Crystal, Space group, Method, Effective density of states in the valence band at room temperature [cm⁻³], Splitting between the top valence band and the next same-spin band [eV], Separation of the valence-band edges of the two spin channels [eV]
Cs2IrCl5F, I4mm, r2SCAN+rVV10, 2e+20, 0.04, 0.24
Sr2PbMnO6, "P21/c, No. 14", r2SCAN+U, 5.1e+20, 0.00, 0.03